Calculated properties

formula	case	theory	remark	result
a free-standing (001) film of 6 cation layers cut from monoclinic (P21/c) ZrO2	with 4 H2O taken up on each face per 27 Å² cell	r2SCAN+rVV10	not checked against measurements	cation layer 1 effective coordination number (layers numbered from the surface, mean of top and bottom) 6.6; cation layer 2 effective coordination number (layers numbered from the surface, mean of top and bottom) 6.7; cation layer 3 effective coordination number (layers numbered from the surface, mean of top and bottom) 6.7
free-standing (1̄01) slab of monoclinic (P21/c) HfO₂ with 8 cation layers	under +1.5% biaxial strain, clean surfaces	r2SCAN+rVV10	not checked against measurements	cation layer 1 effective coordination number (layers numbered from the surface, mean of top and bottom) 4.8; cation layer 2 effective coordination number (layers numbered from the surface, mean of top and bottom) 6.7; cation layer 3 effective coordination number (layers numbered from the surface, mean of top and bottom) 7.0; cation layer 4 effective coordination number (layers numbered from the surface, mean of top and bottom) 6.8